Task: estimate the PBE result for caesium lead bromide (CsPbBr3) (space group Amm2, No. 38).
Answer: formation energy -1.4 eV/atom

Q: What does PBEsol give for ordered HgTe0.5S0.5 (space group R-3m, No. 166) (remark: doubtful: it includes the strain energy of another functional's geometry)?
A: The formation energy is 0.0 eV/atom.